{"formula": "amorphous SiO₂ surface with 4.1 OH groups per nm²", "case": "band of the rock of CH3 bonded to Si (mixed with the symmetric Si-O stretch of O bonded to two Si; the highest in wavenumber of 3 such; 2 modes per cell) at the reacting site after the step O-H* + O-SiMe2(NMe2)* → (O)2SiMe2* + HNMe2 (earlier: SiMe2(NMe2)2 binds at O-H and loses NMe2 as HNMe2), computational cell 1.5 nm² in area", "xc": "r²SCAN+rVV10", "remark": "not checked against measurements; one small patch, and a learned potential made the glass; the product may have lower forms", "infrared band strength per cell for out-of-plane polarisation [km/mol]": 14}